Compound  Space group  System  Functional  Surface formation energy [J/m²]
HfV2WN2  P4mm  (110) facet, 4.3 Å thick film  MACE-MPA-0 (machine-learned potential)  1.71